Calculated properties

According to PBEsol, the neutral Ti vacancy (VTi) (8-fold site) in Ti<sub>5</sub>Ta<sub>5</sub>Si<sub>6</sub> (Amm2, no. 38) (periodic cell with 32 atoms) has a density of states N(E) averaged over approximately E<sub>F</sub> ± 0.4 eV of 0.723 states/eV per atom.
At the HSE06 level, CsNaPo(100) (P4/nmm, no. 129) (5.4 Å thick film) shows a mean NN distance of 3.300 Å, a height difference between the highest and lowest nuclei in the film of 3.436 Å and a minimum interatomic distance of 3.097 Å.
At the PBEsol level, the neutral Pt vacancy (VPt) in NbRu<sub>2</sub>Pt (P4/mmm, no. 123) (32-atom supercell, elemental reference states) shows a defect formation enthalpy ΔH<sub>f</sub> of 4.01 eV.
According to LDA, ScPtAg(100) (P4/nmm, no. 129) (8.7 Å thick film) has a workfunction of 4.09 eV.
According to r²SCAN, Na<sub>3</sub>Ca<sub>2</sub>TaO<sub>6</sub>(001) (Fddd, no. 70) (9.8 Å thick film) has a surface energy γ of 1.10 J/m^2.
At the HSE06 level, FeCo<sub>7</sub>(11-20) (P-6m2, no. 187) (4.9 Å thick film) shows a magnetization M of 2.13 μB per atom.
At the PBEsol level, a (110) surface slab of WNi<sub>2</sub> (t<sub>film</sub> ≈ 11 Å, surface ∥ parent {111}_cubic) shows a workfunction of 5.13 eV.
According to r2SCAN+SOC, Ti<sub>2</sub>Nb<sub>2</sub>C<sub>3</sub>(001) (C2/m, no. 12) (10.5 Å thick film) has a density of states N(E) averaged over approximately E<sub>F</sub> ± 0.2 eV of 0.594 states/eV per atom.
At the r²SCAN level, La<sub>2</sub>YO<sub>3</sub>(11-20) (P-3m1, no. 164) (10.5 Å thick film) shows a workfunction of 2.82 eV.
At the r²SCAN level, CdSb<sub>2</sub> (I4<sub>1</sub>22, no. 98) shows a unit-cell edge length a of 8.716 Å and a unit-cell edge length c of 5.074 Å.
At the PBEsol+D3(BJ)+SOC level, NaBaAgSnSe<sub>4</sub>(100) (I-4, no. 82) (11.1 Å thick film) shows an EA of 4.14 eV.
At the HSE06 level, a neutral Zr vacancy in ZrNi4P2 (P42/mnm) (28-atom cell, from the pure elements) (remark: doubtful: it includes the strain energy of another functional's geometry) shows a defect formation enthalpy ΔH<sub>f</sub> of 4.15 eV.